{"formula": "BiSb", "sg": "P2/c", "case": "+0.5% biaxial strain in the (001) plane", "xc": "PBEsol", "E_strain [meV atom⁻¹]": 0.575, "average in-plane stress (tensile positive) [GPa]": 0.567}
{"formula": "In4NP3", "sg": "Amm2", "xc": "LDA", "formation energy per atom [eV atom⁻¹]": -0.09}
{"formula": "ordered Ge0.25Si0.75", "sg": "Pmm2", "case": "at 3 GPa", "xc": "PBEsol", "remark": "doubtful: the gap is so narrow that the bands may be inverted", "electron effective mass [mₑ]": 0.32}
{"formula": "RhNiCuAl3", "sg": "Amm2", "xc": "PET-OMat-S (machine-learned potential)", "remark": "without LO-TO splitting", "highest phonon wavenumber at q = 0 (without LO–TO splitting) [1/cm]": 336}
{"formula": "Sr2HfTiO6", "sg": "I4/m", "xc": "PBEsol", "cell length a [angstrom]": 5.598, "unit-cell parameter c [angstrom]": 8.046, "density [g/cc]": 6.555, "average nearest-neighbor distance [angstrom]": 2.096}
{"formula": "ordered W0.5Mo0.5Se2", "sg": "Pmma", "case": "-0.5% biaxial strain in the (001) plane", "xc": "PBE+D3(BJ)", "remark": "without LO-TO splitting", "highest phonon wavenumber at q = 0 (without LO–TO splitting) [1/cm]": 340}
{"formula": "NbO2", "case": "sheet", "xc": "PBE", "work function Φ [eV]": 7.03}
{"formula": "GaN", "xc": "HSE03", "calculated band gap [eV]": 3.01, "experiment": "band gap 3.4 eV (bulk)"}
{"formula": "CrSSe", "sg": "P3m1", "xc": "rev-vdW-DF2", "magnetic moment [Bohr magnetons per atom]": 0.71}
{"formula": "SrTiO3", "sg": "I4/mcm", "case": "on the lattice of SrZrO3", "xc": "PBE", "average nearest-neighbor distance [angstrom]": 2.233, "average distance from the Ti site to its 6 nearest neighbors [angstrom]": 2.069}
{"formula": "HfZr2Ni3Al3", "sg": "Amm2", "case": "+1.5% biaxial strain in the (001) plane", "xc": "PBEsol", "density of states within about 0.2 eV of the Fermi energy [states/eV per atom]": 0.499, "E_strain [meV atom⁻¹]": 5.368, "average in-plane stress (tensile positive) [GPa]": 3.497}
{"formula": "YPb3", "sg": "Pm-3m", "case": "at 10 GPa", "xc": "PBE", "density of states within about 0.2 eV of the Fermi energy [states/eV per atom]": 0.544, "average electron speed at the Fermi level [10⁵ m/s]": 7.432}
{"formula": "zabuyelite (Li2CO3)", "case": "+2.4% biaxial strain in the (001) plane, other dimensions held", "xc": "PBEsol", "E_strain [meV atom⁻¹]": 5.857, "average in-plane stress (tensile positive) [GPa]": 4.436}
{"formula": "BaCo2CN", "sg": "Fmmm", "case": "-1.5% biaxial strain in the (001) plane", "xc": "PBE", "density of states within about 0.2 eV of the Fermi energy [states/eV per atom]": 0.545, "E_strain [meV atom⁻¹]": 10.45, "average in-plane stress (tensile positive) [GPa]": -6.601}
{"formula": "In3PAs2", "sg": "P3m1", "xc": "MACE-MPA-0 (machine-learned potential)", "wavenumber of the lowest-lying optical phonon at the Brillouin zone centre (negative if imaginary) [1/cm]": 41.45}
{"formula": "FeSi-type CoSi", "xc": "LDA", "calculated band gap [eV]": 0.00}
{"formula": "anti-K2NiF4-type Ca4Sb2O", "case": "-1% biaxial strain in the (001) plane", "xc": "PBEsol", "calculated Eg^dir [eV]": 1.049}
{"formula": "SrZrPt2Bi2", "sg": "R3m", "case": "+2.25% biaxial strain in the (0001) plane", "xc": "PBEsol", "relative change in the (0001) interplanar spacing [%]": -2.561}
{"formula": "post-perovskite MgGeO3", "sg": "Cmcm", "xc": "rigid-ion Morse (force field)", "energy per atom referenced to the C2/c structure [meV atom⁻¹]": 72.09}
{"formula": "Fe2Pt2PdNi", "sg": "Cm", "case": "+1.2% uniaxial strain along [100]", "xc": "EAM (force field)", "V/N [Å³/atom]": 12.9}
{"formula": "In4AlN3P2", "sg": "R3m", "xc": "PBE", "formation energy per atom [eV atom⁻¹]": -0.03}
{"formula": "B2NP", "sg": "P3m1", "case": "+3% uniaxial strain along [0001], other dimensions held", "xc": "GFN1-xTB (tight binding)", "E_strain [meV atom⁻¹]": 14.62, "axial stress under uniaxial loading (tensile positive) [GPa]": 16.81}
{"formula": "GeZnO2", "sg": "Pmn21", "xc": "PBE0@PBE", "calculated band gap [eV]": 3.65}
{"formula": "KYCu2O4", "sg": "Amm2", "xc": "SevenNet-0 (machine-learned potential)", "V/N [Å³/atom]": 13.8}